Calculated properties

When Sc(NH<sub>3</sub>)<sub>2</sub>Br<sub>3</sub> (No. 2) is calculated with HSE, the calculated VBM–CBM gap is 4.58 eV. We ran r²SCAN+SOC on Y12Si5S28 (P1) and found that its SOC-induced valence-band spin splitting is 5 meV, its VB spin-splitting coefficient α is 0.06 eV Å and its CB spin splitting is 0.00 meV. When CICl2F3 (Cmce) is calculated with r²SCAN+rVV10, the shortest C–F distance is 1.31 Å, the shortest C–I distance is 2.25 Å and the shortest I–Cl distance is 2.48 Å. When iron uranate (No. 29) is calculated with r²SCAN+U, the conduction-band density-of-states effective mass is 38 mₑ, the effective conduction band density of states (300 K) is 5.8e+21 per cm³, the energy difference from the first conduction band to the next with the same spin is 0.00 eV, the valence-band hole effective mass is 16 mₑ, the m*<sub>DOS</sub>,h is 12 mₑ and the effective density of states at the valence band edge at 300 K is 9.8e+20 per cm³. When ZrTiCo (No. 129) is calculated with r²SCAN, the Zr 4d orbital occupancy per atom is 3.2, the centroid of the occupied Zr 4d PDOS (E<sub>F</sub> = 0) is -1.73 eV, the Ti 3d orbital occupancy per atom is 2.9, the centroid of the occupied Ti 3d PDOS (E<sub>F</sub> = 0) is -1.79 eV, the Co 3d orbital occupancy per atom is 7.9 and the centroid of the occupied Co 3d PDOS (E<sub>F</sub> = 0) is -1.95 eV. We ran r²SCAN+U on Cs<sub>2</sub>CrCl<sub>5</sub>·4H<sub>2</sub>O (No. 15) and found that its bulk/shear modulus ratio is 1.80, its v<sub>l</sub> is 3.12 km s⁻¹, its transverse elastic wave velocity v<sub>t</sub> is 1.76 km s⁻¹, its mean acoustic wave velocity is 1.96 km s⁻¹, its T<sub>D</sub> is 222 K and its minimum lattice thermal conductivity κ<sub>min</sub> is 0.54 W/(m·K). When ordered Cs<sub>0.5</sub>K<sub>0.5</sub>MnBr<sub>3</sub> (No. 15) is calculated with r²SCAN+U+rVV10, the maximum sphere-projected spin moment is 4.40 μB and the altermagnetic stabilisation energy, min E<sub>other</sub> − min E<sub>AM</sub> is -0.1 meV per magnetic atom. We ran r²SCAN on TaCuZnGa (Pmmm) and found that its CIE 1976 lightness is 70, its CIE a* is 0.00, its colour coordinate b* is -6 and its CIE 1976 a,b chroma is 6. When CaLa<sub>2</sub>Pt<sub>4</sub>Ge<sub>3</sub> (No. 115) is calculated with r²SCAN, the incompressibility is 105 GPa. We ran r²SCAN on RbMnBeAs<sub>2</sub> (No. 119) and found that its calculated insulating-spin bandgap is 1.49 eV. When Ba<sub>2</sub>Al<sub>3</sub>Si<sub>2</sub> (No. 12) is calculated with r²SCAN, the unscreened plasma frequency is 2.93 eV, the Fermi-surface rms average of v<sub>F</sub> is 4.95 ×10⁵ m/s, the ρ<sub>0</sub> × λ is 30.5 ×10⁻¹⁶ Ω m², the smallest principal plasma frequency is 2.28 eV, the maximum plasma frequency is 3.88 eV and the resistivity scaling figure of merit ρλ for the best axis is 18.5 ×10⁻¹⁶ Ω m². We ran r²SCAN on SrCa<sub>2</sub>Zn<sub>2</sub> (No. 127) and found that its ΔH<sub>f</sub> is -0.17 eV atom⁻¹. We ran HSE on NaLu(CO<sub>3</sub>)<sub>2</sub> (No. 15) and found that its calculated VBM–CBM gap is 6.68 eV. When Cu<sub>3</sub>VTe<sub>2</sub>S<sub>2</sub> (No. 35) is calculated with r²SCAN, the shear modulus μ is 24.7 GPa, the Young modulus is 61.7 GPa, the Poisson ratio is 0.25, the D<sub>calc</sub> is 5.18 g/cm3, the modulus of hydrostatic compression is 40.7 GPa and the universal anisotropic index is 0.23. When CaRh<sub>2</sub>Si<sub>2</sub> (No. 139) is calculated with r²SCAN, the reflectance at 450 nm is 40 %, the reflectance at 550 nm is 50 %, the reflectance at 633 nm is 52 % and the reflectance at 650 nm is 54 %. When Sc<sub>2</sub>W<sub>3</sub>Si<sub>4</sub> (No. 62) is calculated with r²SCAN, the mean net atomic charge of Sc from Bader analysis is 1.52 e, the mean net atomic charge of W from Bader analysis is 0.08 e and the mean net atomic charge of Si from Bader analysis is -0.82 e. When MgNiF<sub>6</sub> (No. 148) is calculated with r²SCAN+SOC, the SOC-induced valence-band spin splitting is 0.00 meV, the VB spin-splitting coefficient α is 0.00 eV Å, the CB spin splitting is 0.00 meV and the spin-splitting coefficient α<sub>CB</sub> is 0.00 eV Å. We ran r²SCAN+U on AlWO<sub>4</sub> (No. 14) and found that its maximum sphere-projected spin moment is 0.47 μB and its altermagnetic stabilisation energy, min E<sub>other</sub> − min E<sub>AM</sub> is -2.1 meV per magnetic atom. We ran r²SCAN on Ca<sub>2</sub>Au<sub>3</sub>P (No. 25) and found that its interband part of Im ε(ω) at a photon energy of 3 eV is 10 and its interband part of Im ε(ω) at a photon energy of 5 eV is 5.3. We ran r²SCAN on SrCa<sub>2</sub>Cu (No. 63) and found that its unscreened plasma frequency is 3.39 eV, its Fermi-surface rms average of v<sub>F</sub> is 4.13 ×10⁵ m/s, its ρ<sub>0</sub> × λ is 19.0 ×10⁻¹⁶ Ω m², its smallest principal plasma frequency is 2.96 eV, its maximum plasma frequency is 3.82 eV and its resistivity scaling figure of merit ρλ for the best axis is 15.2 ×10⁻¹⁶ Ω m². When IrPtAg (No. 129) is calculated with r²SCAN, the interband part of Im ε(ω) at a photon energy of 0.5 eV is 137, the interband part of Im ε(ω) at a photon energy of 0.75 eV is 91, the interband part of Im ε(ω) at a photon energy of 1 eV is 75, the interband part of Im ε(ω) at a photon energy of 1.25 eV is 62, the interband part of Im ε(ω) at a photon energy of 1.5 eV is 42 and the interband part of Im ε(ω) at a photon energy of 2 eV is 28. When CsBeUS4 (P21/m) is calculated with r²SCAN+rVV10 shifted to the HSE06 gap, the calculated excess of the optical onset over the energy gap is 0.00 eV, the direct absorption edge (α = 10 μm⁻¹) is 1.47 eV, the optical absorption coefficient for vertical transitions at a wavelength of 589 nm is 9.6 per μm and the theoretical maximum power conversion efficiency of a 0.5 μm thick solar cell from direct absorption is 31.7 %. When Ca2AgAl7 (P4mm) is calculated with r²SCAN, the bulk resistivity times mean free path along the axis where the product is largest is 197 ×10⁻¹⁶ Ω m². We ran r²SCAN on Fe<sub>6</sub>NiGa<sub>2</sub> (No. 71) and found that its ΔH<sub>f</sub> is -0.06 eV atom⁻¹. We ran r²SCAN on BaAg<sub>2</sub>In<sub>10</sub> (No. 69) and found that its average Bader volume per Ba atom is 30.2 Å^3, its average Bader volume per Ag atom is 21.1 Å^3 and its average Bader volume per In atom is 26.7 Å^3. We ran HSE on CaCo<sub>4</sub>As<sub>12</sub> (No. 204) and found that its largest magnitude of the magnetisation integrated over one Co-centred atomic sphere is 0.75 μB. When Zr<sub>2</sub>PdGa (No. 38) is calculated with r²SCAN, the zirconium 4d density of states at the Fermi energy per eV per zirconium atom is 1.21, the palladium 4d density of states at the Fermi energy per eV per palladium atom is 0.28, the gallium 4s density of states at the Fermi energy per eV per gallium atom is 0.021 and the gallium 4p density of states at the Fermi energy per eV per gallium atom is 0.31. We ran r²SCAN on TaNiIrZn (No. 119) and found that its real part of the dielectric function at 633 nm is 13 and its absorptive part ε<sub>2</sub> of the complex permittivity for 633 nm light is 29. We ran r²SCAN on Zr<sub>3</sub>FeIr<sub>2</sub>Ga<sub>2</sub>Al (No. 8) (remark: metallic, and in good metals electrons carry most of the heat) and found that its bulk/shear modulus ratio is 1.93, its v<sub>l</sub> is 5.28 km s⁻¹, its transverse elastic wave velocity v<sub>t</sub> is 2.92 km s⁻¹, its mean acoustic wave velocity is 3.25 km s⁻¹, its T<sub>D</sub> is 378 K and its minimum lattice thermal conductivity κ<sub>min</sub> is 0.94 W/(m·K). When Ti<sub>4</sub>Ni<sub>3</sub>Ru (No. 123) is calculated with r²SCAN, the mean net atomic charge of Ti from Bader analysis is 1.35 e, the mean net atomic charge of Ni from Bader analysis is -1.21 e and the mean net atomic charge of Ru from Bader analysis is -1.74 e. When C11H8N2S (P21) is calculated with r²SCAN+SOC, the SOC-induced valence-band spin splitting is 0.00 meV and the CB spin splitting is 0.00 meV. When Ca<sub>2</sub>FeWO<sub>6</sub> (No. 1) is calculated with r²SCAN+U shifted to the HSE06 gap, the calculated excess of the optical onset over the energy gap is 0.17 eV, the direct absorption edge (α = 10 μm⁻¹) is 2.50 eV, the optical absorption coefficient for vertical transitions at a wavelength of 589 nm is 0.00 per μm and the theoretical maximum power conversion efficiency of a 0.5 μm thick solar cell from direct absorption is 13.1 %.